Computed values

AlBiO3 in R-3, #148 by r2SCAN+rVV10 → cell volume per atom 14.1 A^3/atom
Pt5Co in Cmmm, #65 by DFT-r2SCAN → cell volume per atom 14.8 A^3/atom